crystal  space group  functional  result
HfN8Na4U3  No. 166  DFT-r2SCAN  m*_DOS (electrons) 16 m0; conduction-band effective DOS at room temperature 1.6e+21 cm⁻³; separation between the lowest conduction band and the next one of the same spin 0.00 eV; effective hole mass 49 m0; m*_DOS,h 26 m0; valence band effective density of states Nv at room temperature 3.3e+21 cm⁻³
AgNiRhF6  P42nm  r2SCAN+U  m*_DOS (electrons) 11 m0; conduction-band effective DOS at room temperature 9.8e+20 cm⁻³; separation between the lowest conduction band and the next one of the same spin 0.00 eV; effective hole mass 31 m0; m*_DOS,h 26 m0; valence band effective density of states Nv at room temperature 3.3e+21 cm⁻³
Fr2PtF6  P-3m1  DFT-r2SCAN  m*_DOS (electrons) 10 m0; conduction-band effective DOS at room temperature 8.2e+20 cm⁻³; energy of the next conduction band above the lowest one 0.00 eV; effective hole mass 21 m0; m*_DOS,h 36 m0; valence band effective density of states Nv at room temperature 5.4e+21 cm⁻³
Sb2O5  Cmcm  DFT-r2SCAN  m*_DOS (electrons) 0.33 m0; conduction-band effective DOS at room temperature 4.7e+18 cm⁻³; energy of the next conduction band above the lowest one 2.01 eV; effective hole mass 1.6 m0; m*_DOS,h 8.9 m0; valence band effective density of states Nv at room temperature 6.6e+20 cm⁻³
NaGdSe2  R-3m  r2SCAN+rVV10  m*_DOS (electrons) 1.0 m0; conduction-band effective DOS at room temperature 2.6e+19 cm⁻³; separation between the lowest conduction band and the next one of the same spin 0.02 eV; effective hole mass 1.0 m0; m*_DOS,h 1.9 m0; valence band effective density of states Nv at room temperature 6.4e+19 cm⁻³
Na4Pm3S8Y  No. 166  DFT-r2SCAN  m*_DOS (electrons) 0.84 m0; conduction-band effective DOS at room temperature 1.9e+19 cm⁻³; energy of the next conduction band above the lowest one 0.03 eV; effective hole mass 1.4 m0; m*_DOS,h 3.7 m0; valence band effective density of states Nv at room temperature 1.8e+20 cm⁻³
C9H4OF4  No. 1  r2SCAN+rVV10  m*_DOS (electrons) 4.2 m0; conduction-band effective DOS at room temperature 2.1e+20 cm⁻³; energy of the next conduction band above the lowest one 0.66 eV; effective hole mass 4.3 m0; m*_DOS,h 7.2 m0; valence band effective density of states Nv at room temperature 4.9e+20 cm⁻³
Cl6KMnTl2  No. 2  r2SCAN+U+rVV10  m*_DOS (electrons) 5.1 m0; conduction-band effective DOS at room temperature 2.9e+20 cm⁻³; separation between the lowest conduction band and the next one of the same spin 3.22 eV; energy offset to the CBM of the other spin channel 2.43 eV; effective hole mass 2.8 m0; m*_DOS,h 2.9 m0
CaFeO3  No. 2  r2SCAN+U  m*_DOS (electrons) 4.3 m0; conduction-band effective DOS at room temperature 2.2e+20 cm⁻³; separation between the lowest conduction band and the next one of the same spin 0.19 eV; effective hole mass 5.6 m0; m*_DOS,h 8.5 m0; valence band effective density of states Nv at room temperature 6.2e+20 cm⁻³
F3I  No. 62  r2SCAN+rVV10  m*_DOS (electrons) 3.5 m0; conduction-band effective DOS at room temperature 1.7e+20 cm⁻³; energy of the next conduction band above the lowest one 0.00 eV; effective hole mass 2.2 m0; m*_DOS,h 4.1 m0; valence band effective density of states Nv at room temperature 2.1e+20 cm⁻³
O6PuRb5  No. 12  DFT-r2SCAN  m*_DOS (electrons) 16 m0; conduction-band effective DOS at room temperature 1.6e+21 cm⁻³; separation between the lowest conduction band and the next one of the same spin 0.00 eV; energy offset to the CBM of the other spin channel 0.17 eV; effective hole mass 5.0 m0; m*_DOS,h 6.9 m0
CrCs2H6Na  No. 164  DFT-r2SCAN  m*_DOS (electrons) 2.0 m0; conduction-band effective DOS at room temperature 7.1e+19 cm⁻³; separation between the lowest conduction band and the next one of the same spin 0.22 eV; m*_DOS,h 31 m0; valence band effective density of states Nv at room temperature 4.4e+21 cm⁻³; splitting between the top valence band and the next same-spin band 0.00 eV
AgCuGa2Se4  No. 82  DFT-r2SCAN  m*_DOS (electrons) 0.088 m0; conduction-band effective DOS at room temperature 6.5e+17 cm⁻³; energy of the next conduction band above the lowest one 1.80 eV; effective hole mass 0.70 m0; m*_DOS,h 0.84 m0; valence band effective density of states Nv at room temperature 1.9e+19 cm⁻³
LaCeAsO2  I4mm  DFT-r2SCAN  m*_DOS (electrons) 22 m0; conduction-band effective DOS at room temperature 2.6e+21 cm⁻³; energy of the next conduction band above the lowest one 0.02 eV; effective hole mass 0.77 m0; m*_DOS,h 2.4 m0; valence band effective density of states Nv at room temperature 9.5e+19 cm⁻³
LiN3Ti2  No. 71  DFT-r2SCAN  m*_DOS (electrons) 0.56 m0; conduction-band effective DOS at room temperature 1.1e+19 cm⁻³; energy of the next conduction band above the lowest one 0.87 eV; effective hole mass 0.31 m0; m*_DOS,h 0.40 m0; valence band effective density of states Nv at room temperature 6.4e+18 cm⁻³
BaNi2S3  No. 63  DFT-r2SCAN  m*_DOS (electrons) 5.8 m0; conduction-band effective DOS at room temperature 3.5e+20 cm⁻³; separation between the lowest conduction band and the next one of the same spin 0.00 eV; effective hole mass 1.3 m0; m*_DOS,h 1.9 m0; valence band effective density of states Nv at room temperature 6.7e+19 cm⁻³
RbLiPtBr6  P312  r2SCAN+rVV10  m*_DOS (electrons) 12 m0; conduction-band effective DOS at room temperature 9.8e+20 cm⁻³; energy of the next conduction band above the lowest one 0.02 eV; effective hole mass 5.3 m0; m*_DOS,h 7.0 m0; valence band effective density of states Nv at room temperature 4.6e+20 cm⁻³
CaSSb2Sr3  No. 71  r2SCAN+rVV10  m*_DOS (electrons) 0.37 m0; conduction-band effective DOS at room temperature 5.7e+18 cm⁻³; energy of the next conduction band above the lowest one 0.21 eV; effective hole mass 0.56 m0; m*_DOS,h 0.85 m0; valence band effective density of states Nv at room temperature 2e+19 cm⁻³
Ba2CeS4  No. 55  r2SCAN+rVV10  m*_DOS (electrons) 37 m0; conduction-band effective DOS at room temperature 5.5e+21 cm⁻³; energy of the next conduction band above the lowest one 0.00 eV; effective hole mass 3.1 m0; m*_DOS,h 4.0 m0; valence band effective density of states Nv at room temperature 2e+20 cm⁻³
Ag2BaHg2O4  No. 125  DFT-r2SCAN  m*_DOS (electrons) 0.33 m0; conduction-band effective DOS at room temperature 4.8e+18 cm⁻³; energy of the next conduction band above the lowest one 0.28 eV; effective hole mass 1.6 m0; m*_DOS,h 1.7 m0; valence band effective density of states Nv at room temperature 5.6e+19 cm⁻³
CuF4Na  No. 36  DFT-r2SCAN  m*_DOS (electrons) 5.7 m0; conduction-band effective DOS at room temperature 3.4e+20 cm⁻³; separation between the lowest conduction band and the next one of the same spin 0.01 eV; effective hole mass 10 m0; m*_DOS,h 15 m0; valence band effective density of states Nv at room temperature 1.4e+21 cm⁻³
AgBaS3Y  No. 12  r2SCAN+rVV10  m*_DOS (electrons) 0.51 m0; conduction-band effective DOS at room temperature 9e+18 cm⁻³; energy of the next conduction band above the lowest one 0.66 eV; effective hole mass 0.75 m0; m*_DOS,h 1.3 m0; valence band effective density of states Nv at room temperature 3.6e+19 cm⁻³
CsLuZnS3  Cmcm  r2SCAN+rVV10  m*_DOS (electrons) 0.81 m0; conduction-band effective DOS at room temperature 1.8e+19 cm⁻³; energy of the next conduction band above the lowest one 0.33 eV; effective hole mass 0.83 m0; m*_DOS,h 1.5 m0; valence band effective density of states Nv at room temperature 4.5e+19 cm⁻³
Ce2LiS5Sc  No. 36  DFT-r2SCAN  m*_DOS (electrons) 0.54 m0; conduction-band effective DOS at room temperature 1e+19 cm⁻³; separation between the lowest conduction band and the next one of the same spin 0.44 eV; energy offset to the CBM of the other spin channel 0.05 eV; effective hole mass 26 m0; m*_DOS,h 8.5 m0